Calculated properties

- Mn7Co (space group Im-3m, cubic): r²SCAN V/N 13.9 Å^3/atom
- SrCaMg4BiSb3 (space group P3m1, trigonal): r²SCAN with the gap of HSE06, with independent particles Im(ñ) of the film at 365 nm 2.47, optical constant n of the film at a wavelength of 365 nm 4.01
- MgCu3 (211) (space group Pm-3m, cubic): r²SCAN E_surf 1.38 J/m²
- LuCuZnTe3 (space group R3m, rhombohedral): r²SCAN+rVV10 E_form -0.81 eV per atom